DFT results

Mo3ReS4Se4 (P3m1) | GFN1-xTB (tight binding) (remark: doubtful: it relaxed to a cell whose proportions differ from the given one's by over 8%; without LO-TO splitting) | ω_max(Γ): 367 cm⁻¹
WS2, nanosheet | PET-OMat-S+D3(BJ) (machine-learned potential) (remark: without LO-TO splitting) | ω_max(Γ): 432 cm⁻¹
InAlO3 (R3m), -1.5% biaxial strain in the (10-10) plane | DFT (PBE) (remark: without LO-TO splitting) | ω_max(Γ): 653 cm⁻¹
ZrN (P63/mmc), +1.6% biaxial strain in the (0001) plane | optB88-vdW (remark: without LO-TO splitting) | ω_max(Γ): 615 cm⁻¹